Computed values

AgAuCl6SnSr (#146) by r²SCAN (remark: doubtful: the cell and its end members may not have kept one structure) => energy of mixing from Ag2SrSnCl6 and Au2SrSnCl6 in the R3 structure 1.146 meV/atom